Simulation summary

HfTi2Pt4Sb4 (space group I-42m) by r2SCAN + SOC (remark: The undoped crystal's own electrons and holes change the coefficient by 10 μV/K or more up to 10¹⁹ per cm³ at 900 K, and the second set's often at heavier doping and lower temperature too. Those values hang on the gap, and on giving electrons and holes the same relaxation time. HSE06 gives these bands a gap of 1.36 eV) -> intrinsic S at T = 600 K (DOS scattering model) -200 uV/K, intrinsic S at T = 900 K (DOS scattering model) -106 uV/K
ordered Mg0.8Cd0.2S (space group No. 119) by r²SCAN (remark: signs depend on the cell's orientation) -> piezoelectric modulus d15 -9.9 pC/N, piezoelectric modulus d31 -5.2 pC/N